First-principles data

Task: estimate the Meep, on r2SCAN result for Bi3Te4 in R-3m (gap: HSE06, wavelength: 215, period: 100, width: 30, height: 150).
Answer: WGP extinction ratio at λ = 215 nm 4.1 dB and optical transmittance of the wire grid at a wavelength of 215 nm 20 %